| compound | symmetry | theory | remark | magnetic moment [μB/atom] |
|---|---|---|---|---|
| Ra3SrN2F2 | Cm | r2SCAN | - | 0.0 |
| Ba2NdRuO6 | C2/m | r2SCAN+rVV10 | 4f moments left out | 0.0 |
| Ti10Si3As3 | P-62m | r2SCAN | - | 0.0 |
| NbCoB2 | Pnma | r2SCAN | - | 0.0 |
| Si2BP | Cc | r2SCAN+rVV10 | - | 0.0 |
| CaMn2SnO6 | P42/n | r2SCAN+U | - | 0.8 |
| Ti3C | Immm | r2SCAN | - | 0.0 |
| Ta2V2C3 | C2/m | r2SCAN | - | 0.0 |